PBE+D3(BJ) predicts that ordered Mg₀.₅Zn₀.₅Cl₂ (P2/m, No. 10) has a lowest zone-center optical phonon frequency (negative if imaginary) of 81.54 cm⁻¹ and a mean high-frequency relative permittivity of 3.226.